First-principles data

With transition-state theory on rev-vdW-DF2//r²SCAN+rVV10, we obtain for the reaction Si-H* + MoOCl4 → Si-Cl* + MoHOCl3 on α-cristobalite SiO2(101) with 4.9 Si-H per nm² (1.63 nm² cell, gas at 10 Pa) (remark: this method missed its lab check on sticking probabilities) an Arrhenius activation energy at 250 °C, relative to the adsorbed state of 1.09 eV, a log10 of the forward rate constant from the adsorbed state (s⁻¹) at 250 °C of 1.7, a log10 of the backward rate constant (s⁻¹) at 250 °C of 0.1 and a log10 of the reaction probability at 250 °C of -12.0.